Simulation summary

DFT (r2SCAN) run on NbVSn [I4mm] finished: worst-axis ρ_0λ = 20.7 ×10⁻¹⁶ Ω m², transport spin polarization = 21 %
DFT (r2SCAN) run on MgPt2Al [Fm-3m, #225] finished: bare intraband plasma frequency ħω_p = 8.08 eV, lowest plasmon excitation energy = 18.66 eV, LSPR quality factor −ε′/ε″ (λ = 633 nm) = 0.84, opaque-surface solar absorptance α_sol = 27 %, T_lum (film thickness 10 nm) = 41 %, mean imaginary part of the interband dielectric function from 800 to 2500 nm = 8.3
DFT (r2SCAN) run on Rb2CuF6 [I4/mmm, #139] finished: net magnetization = 0.0 μB/atom
DFT (r2SCAN) run on ZrIrIn5 [P4/mmm, #123] finished: bulk modulus = 98 GPa
DFT (r2SCAN) run on Hf2IrGa2 [P4/mnc, #128] finished: average volume per atom = 17 A^3/atom
DFT (r2SCAN) run on CaSO3 [P21/c, #14] finished: d_NN(S–O) = 1.52 Å, d_NN(Ca–O) = 2.35 Å
r2SCAN+rVV10 run on La2NiSb [Pnma, #62] finished: size of the Sb NMR quadrupolar coupling C_Q = 59.9 MHz, highest ν_NQR(Sb) = 16.5 MHz
DFT (r2SCAN) run on CaSc3Pt4 [P4/mmm] finished: mean imaginary part of the interband dielectric function from 800 to 2500 nm = 15
DFT (r2SCAN) run on LaNiAs [I41md, #109] finished: D(E_F) = 0.51 per eV per atom
hybrid DFT (HSE06) run on Cu2SiO3 [Imm2, #44] finished: calculated bandgap = 2.4 eV
DFT (r2SCAN) run on Li3ScTi2S6 [P-1, #2] finished: electron density-of-states effective mass = 1.2 m_0, effective density of states in the conduction band at 300 K = 3.3e+19 cm^-3, spacing of the two lowest conduction bands in the spin channel of the CBM = 0.13 eV, effective mass (holes) = 3.6 m_0, hole DOS mass m_dh = 7.3 m_0, N_v at 300 K = 5e+20 cm^-3
DFT (r2SCAN) run on ScWC2 [R-3m, #166] finished: principal component of the electric field gradient at the scandium site = 0.89 ×10²¹ V/m², asymmetry parameter of the electric field gradient at Sc = 0.00, size of the Sc NMR quadrupolar coupling C_Q = 4.75 MHz, highest ν_NQR(Sc) = 1.02 MHz, principal component of the electric field gradient at the tungsten site = -18.6 ×10²¹ V/m², asymmetry parameter of the electric field gradient at W = 0.00
DFT (r2SCAN) run on CuSn2S4 [Fd-3m, #227], 119Sn Mössbauer spectrum finished: isomer shift (IS) at the Sn site relative to CaSnO3 or SnO2 = 2.09 mm/s, QS(Sn) = 0.08 mm/s, principal component of the electric field gradient at the tin site = -0.95 ×10²¹ V/m², asymmetry parameter of the electric field gradient at Sn = 0.00
DFT (r2SCAN) run on Y3CBi [Pm-3m, #221] finished: D(E_F) = 0.58 per eV per atom
r2SCAN+rVV10 run on C14H18Cl2N2PdS2 [P21/c] finished: d_NN(N–H) = 1.02 Å, d_NN(H–C) = 1.08 Å, C–C nearest-neighbor distance = 1.38 Å, d_NN(C–S) = 1.76 Å, d_NN(N–Pd) = 2.07 Å, d_NN(Pd–Cl) = 2.32 Å
DFT (r2SCAN) run on BaNiIn2 [Cmcm, #63] finished: bulk modulus = 47 GPa
r2SCAN+rVV10 run on NaTeI4 [I-4m2] finished: hyperbolic window width = 2.36 eV, mean imaginary part of the interband dielectric function from 800 to 2500 nm = 3.8
DFT (r2SCAN) run on Ho3Os [Pnma] finished: average net Bader charge per Ho atom = 0.97 e, average net Bader charge per Os atom = -2.90 e
DFT (r2SCAN) run on Hf3CoGa3Ge2 [P-62m] finished: 4p-projected electron count per Ga site in the occupied bands = 2.3, E_F-referenced center of mass of the occupied Ga 4p partial DOS = -4.54 eV, 4s-projected electron count per Ge site in the occupied bands = 1.2, E_F-referenced center of mass of the occupied Ge 4s partial DOS = -9.94 eV, 4p-projected electron count per Ge site in the occupied bands = 3.0, E_F-referenced center of mass of the occupied Ge 4p partial DOS = -4.13 eV
r2SCAN+U run on Li2CaNpF8 [C2, #5] finished: E_form = -3.8 eV per atom
hybrid DFT (HSE06) run on C11H8BrN3O [P-1, #2] finished: calculated bandgap = 3.1 eV
hybrid DFT (HSE06) run on BaHgCr2O8 [R-3, #148] finished: calculated bandgap = 3.5 eV
hybrid DFT (HSE06) run on KPbCrCl6 [P312, #149] finished: calculated bandgap = 3.4 eV
r2SCAN+rVV10 run on MgMnTe2 [R3m] finished: shear modulus G = 12.4 GPa, Young's modulus E = 33.8 GPa, Poisson's ratio = 0.36, density = 4.31 g/cm³, bulk modulus −V(∂P/∂V) = 40.6 GPa, A^U = 0.90